Computed values

1. PdNi2CuIn2 in Cmmm, no. 65: DFT (r2SCAN) electronic density of states near the Fermi level (within about 0.2 eV) 0.653 states/eV per atom
2. Hf8Zn in I4/mmm, at 1 GPa: DFT (r2SCAN) electronic density of states near the Fermi level (within about 0.2 eV) 0.874 states/eV per atom
3. Ba2Pt2Au2BiAsSn2 in Pm: DFT (r2SCAN) (remark: doubtful) electronic density of states near the Fermi level (within about 0.2 eV) 0.313 states/eV per atom
4. CaNi3Si2 in P6/mmm, no. 191, +2% biaxial strain in the (10-10) plane: WC electronic density of states near the Fermi level (within about 0.2 eV) 0.635 states/eV per atom
5. Ti2Zr2O in P4/mmm, no. 123: LAK electronic density of states near the Fermi level (within about 0.2 eV) 0.931 states/eV per atom
6. RuIrCo in P3m1, no. 156, at 12 GPa: DFT (LDA) electronic density of states near the Fermi level (within about 0.2 eV) 1.042 states/eV per atom, DOS spin polarization near EF 4.73 %, maximum local spin moment 1.315 μ_B
7. platinum dibismuthide (PtBi2) in C2/m, no. 12: TM electronic density of states near the Fermi level (within about 0.2 eV) 0.363 states/eV per atom
8. CdSr2IrO5 in Immm: DFT (r2SCAN) electronic density of states near the Fermi level (within about 0.2 eV) 0.248 states/eV per atom